{"compound": "Hf5Sn2B8", "space_group": "P-6m2, #187", "method": "r2SCAN meta-GGA", "ΔEf [eV per atom]": -0.89}
{"compound": "Hf3Ti3C2N3", "space_group": "Cm, #8", "method": "r2SCAN meta-GGA", "ΔEf [eV per atom]": -1.48}
{"compound": "K6YZr4Se10", "space_group": "R-3m, #166", "method": "r2SCAN+rVV10", "ΔEf [eV per atom]": -1.57}
{"compound": "LiSr2IrO6", "space_group": "I4/m, #87", "method": "r2SCAN meta-GGA", "ΔEf [eV per atom]": -2.02}
{"compound": "VNi2Be", "space_group": "P4/mmm, #123", "method": "r2SCAN meta-GGA", "ΔEf [eV per atom]": -0.34}
{"compound": "NaSc4As2Te3", "space_group": "P6_3/mmc, #194", "method": "r2SCAN meta-GGA", "ΔEf [eV per atom]": -1.48}
{"compound": "ZnF2·H2O", "space_group": "Cmcm, #63", "method": "r2SCAN meta-GGA", "ΔEf [eV per atom]": -1.79}
{"compound": "calcium zirconium sulfide (CaZrS3)", "space_group": "R-3, #148", "method": "r2SCAN meta-GGA", "ΔEf [eV per atom]": -2.03}
{"compound": "SrCa3Sn6Ge2P8", "space_group": "R-3m, #166", "method": "r2SCAN meta-GGA", "ΔEf [eV per atom]": -0.56}
{"compound": "Cs2YSb4O12F", "space_group": "R-3, #148", "method": "HSEsol", "ΔEf [eV per atom]": -1.96}
{"compound": "LaOs2Si", "space_group": "Cmcm, #63", "method": "r2SCAN+rVV10", "ΔEf [eV per atom]": -0.44}
{"compound": "Sr7Zn5Si5", "space_group": "P-6m2, #187", "method": "r2SCAN+rVV10", "ΔEf [eV per atom]": -0.46}
{"compound": "gallium oxide (Ga2O3)", "space_group": "P6_3/mmc, #194", "method": "r2SCAN meta-GGA", "ΔEf [eV per atom]": -2.00, "experiment": "Ga2O3 (β, monoclinic, C2/m): formation enthalpy = -1089.1 kJ/mol, or -2.2576 eV/atom"}
{"compound": "IrGe2", "space_group": "Fm-3m, #225", "method": "r2SCAN meta-GGA", "ΔEf [eV per atom]": -0.21}
{"compound": "Sr3Cr4P4", "space_group": "I4/mmm, #139", "method": "r2SCAN+rVV10", "ΔEf [eV per atom]": -0.80}
{"compound": "ZrSn2", "space_group": "I4/mcm, #140", "method": "r2SCAN meta-GGA", "ΔEf [eV per atom]": -0.25}
{"compound": "CuZr2N2S2", "space_group": "P2/m, #10", "method": "r2SCAN meta-GGA", "ΔEf [eV per atom]": -1.39}
{"compound": "Cs2Na", "space_group": "P6_3/mmc, #194", "method": "r2SCAN+rVV10", "ΔEf [eV per atom]": 0.06}
{"compound": "KLiMgTe2", "space_group": "I-4m2", "method": "optB86b-vdW", "ΔEf [eV per atom]": -1.06}
{"compound": "nickel trialuminide (NiAl3)", "space_group": "C2/m, #12", "method": "r2SCAN meta-GGA", "ΔEf [eV per atom]": -0.38, "experiment": "NiAl3 (ε, Pnma): formation enthalpy = -0.3905 eV/atom"}
{"compound": "CuNbSe2", "space_group": "P63mc", "method": "r2SCAN+rVV10", "ΔEf [eV per atom]": -0.71}
{"compound": "CsTaSe3", "space_group": "Cmc2_1, #36", "method": "r2SCAN meta-GGA", "ΔEf [eV per atom]": -1.18}
{"compound": "Ca2Y2Mn2O9", "space_group": "P321, #150", "method": "HSE06 hybrid DFT", "ΔEf [eV per atom]": -2.71}
{"compound": "CrOs2Ir4", "space_group": "P6_3/mmc, #194", "method": "r2SCAN meta-GGA", "ΔEf [eV per atom]": -0.03}
{"compound": "Rh2WO6", "space_group": "I4/m", "method": "r2SCAN meta-GGA", "ΔEf [eV per atom]": -1.44}
{"compound": "TmV31C31H", "space_group": "Cm", "method": "r2SCAN meta-GGA", "ΔEf [eV per atom]": -0.52}
{"compound": "MgBeSe2", "space_group": "I-42d", "method": "r2SCAN meta-GGA", "ΔEf [eV per atom]": -1.16}
{"compound": "Pa3O", "space_group": "Immm", "method": "r2SCAN meta-GGA", "ΔEf [eV per atom]": -1.17}
{"compound": "Tl4V2O7", "space_group": "P-3m1", "method": "r2SCAN meta-GGA", "ΔEf [eV per atom]": -1.87}
{"compound": "HgF2·H2O", "space_group": "P-1, #2", "method": "r2SCAN+rVV10", "ΔEf [eV per atom]": -1.35}
{"compound": "TlGeS", "space_group": "P-3m1", "method": "vdW-DF3-opt2", "ΔEf [eV per atom]": -0.24}
{"compound": "HgGaF5", "space_group": "C2/c, #15", "method": "r2SCAN+rVV10", "ΔEf [eV per atom]": -2.35}